Compound & Symmetry & Method & Compression modulus [GPa] \\
\hline
Au1 Sn1 Sr1 Zn2 & Imm2, No. 44 & GGA-PBEsol & 65 \\